optB88-vdW//r²SCAN+rVV10 run on amorphous HfO2 surface bearing 6.7 OH groups per nm², reaction O-H* + Hf(NEtMe)4 → O-Hf(NEtMe)3* + HNEtMe (Hf(NEtMe)4 = tetrakis(ethylmethylamido)hafnium) at a full inhibitor layer of trimethoxy(propyl)silane (bound by Si(nPr)(OMe)3 + H* → SiC5H13O2* + CH4O; 2.5 per nm²), surface cell area 1.19 nm² (remark: not checked against measurements; from a constrained structure, not a true saddle; one patch of a glass that a learned potential made) finished: transition-state energy (relative to the separated reactants) = 2.91 eV, activation barrier (from the adsorbed state) = 3.97 eV, shift of the transition-state energy by the inhibitor (inhibited less uninhibited surface, each at its best site) = 5.09 eV
r2SCAN run on amorphous InGaZnO4, In atom (neighbours O at 2.10, 2.10, 2.12, 2.15 and 2.18 Å; nearest metal In at 3.19 Å; 4.06 Å from the defect) at interstitial H (charge 0; as H on metal; nearest metals Zn at 2.0 Å, Ga at 2.5 Å, Zn at 2.6 Å, Ga at 2.8 Å and Ga at 3.2 Å) (remark: a learned potential made the glass; the structure isn't a minimum in HSE06; this form is never the stable one in HSE06) finished: net s spin on the atom (in its PAW sphere) = 0.002 electrons, net p spin on the atom (in its PAW sphere) = 0.004 electrons, net d spin on the atom (in its PAW sphere) = 0.003 electrons
transition-state theory on rev-vdW-DF2//r²SCAN+rVV10 run on amorphous SiO2 with 4.1 OH per nm², reaction O-H* + MoO2Cl2 → O-MoO2Cl* + HCl at a full inhibitor layer of acetylacetone (enol) (bound by Hacac → C5H7O2* + H*; 0.7 per nm²), 1.45 nm² cell, gas at 10 Pa (remark: not checked against measurements; one patch of a glass that a learned potential made; the slab has a lower form; with estimated vibrations) finished: log10 of the net rate per site in s⁻¹, ignoring competing reactions (250 °C) = 0.3, log10 of the net rate per site in s⁻¹, ignoring competing reactions (400 °C) = 0.2, log10 of the net rate per site in s⁻¹, ignoring competing reactions (550 °C) = 0.1
r2SCAN run on a-InGaZnO (In:Ga:Zn = 1:3:2), O atom (bonded to 2 In, 1 Ga and 1 Zn; to 2 In and 1 Ga without the defect; 3.23 Å from the defect) at interstitial H (charge -1; as a hydroxyl; nearest metals Zn at 2.4 Å, In at 2.7 Å, Ga at 2.7 Å, Zn at 2.7 Å and In at 2.8 Å) (remark: not checked against measurements; a learned potential made the glass; metals trap two of the electrons, and in HSE06 such forms are almost never as stable as charge +1; includes a lasting rearrangement of the glass; without the cell's charged background, about 0.2 eV higher per unit of positive charge; with the core hole its sign may differ) finished: initial-state O 1s binding-energy shift (relative to its element's mean in the defect-free film) = -0.17 eV, initial-state O 1s binding-energy shift (relative to the same atom without the defect) = -0.36 eV
r2SCAN run on amorphous In-Ga-Zn oxide (In:Ga:Zn = 2:1:3), Zn atom (bonded to 5 O; to 4 O without the defect; 2.46 Å from the defect) at interstitial H (charge -1; as a hydroxyl; nearest metals Ga at 2.4 Å, Zn at 2.5 Å, Zn at 2.5 Å, In at 2.5 Å and Zn at 2.6 Å) (remark: such values missed their lab check; a learned potential made the glass; it may ionize in a larger cell; metals trap two of the electrons, and in HSE06 such forms are almost never as stable as charge +1; includes a lasting rearrangement of the glass; the sign means little, as η is near 1) finished: quadrupole coupling C_Q of ⁶⁷Zn = -21.1 MHz, field-gradient asymmetry η = 0.97
r²SCAN+rVV10 run on a shorted capacitor of polar (Pca21) Hf0.5Zr0.5O2 (001) between Ti-ended TiN(111) electrodes, 8 cation planes thick, ordered alloy, rock-salt TiN strained to fit the film, abrupt single-domain model, polarization counted from cubic fluorite, polarized from bottom to top, with one O moved from the film's outermost layer into the electrode at the bottom interface, one per 79 Å², neutral cell, planes counted from the interface that the polarization points away from (remark: not checked against measurements; an electrode reconstructed; the vacancy moved or changed its form; the defect is spread over several sites; the film became distorted at an interface) finished: defect-induced band shift relative to the Fermi level in cation plane 7 = 0.00 eV, defect-induced band shift relative to the Fermi level in cation plane 8 = 0.00 eV
scalar-relativistic ωB97M-V run on single gas-phase pair of neutral Rh and In atoms, lowest-energy state found, zero impact parameter, as a function of c.m. collision energy (remark: not checked against measurements) finished: distance of closest approach (at 1000 eV) = 0.705 Å, distance of closest approach (at 3000 eV) = 0.508 Å
PBEsol run on P21/c monoclinic phase of HfO2 with In dopants on 12.5% of cation sites and Ta co-dopants on 12.5%, σ = 0, single SQS configuration, Hf24In4Ta4O64 finished: mean static permittivity (at fixed strain) = 19.3, lowest principal static permittivity (at fixed strain) = 15.7, middle principal static permittivity (at fixed strain) = 20.3, highest principal static permittivity (at fixed strain) = 21.9